First-principles data

[optB88-vdW] body-centered cubic Nb: DOS within ~0.2 eV of EF = 1.582 states/eV per atom, avg. Fermi velocity vF = 5.445 10⁵ m/s
[PBE+SOC] InGa2N2As in P3m1, -3% biaxial strain in the (11-20) plane, other dimensions held: DOS within ~0.2 eV of EF = 0.099 states/eV per atom
[rSCAN] Cr2AlNbSe6 in R3: DOS within ~0.2 eV of EF = 0.249 states/eV per atom, electron spin polarization in an energy window around EF = -95.98 %, largest local magnetic moment (spin contribution) = 2.892 Bohr magnetons
[GGA-PBEsol] δ-TaN: DOS within ~0.2 eV of EF = 0.410 states/eV per atom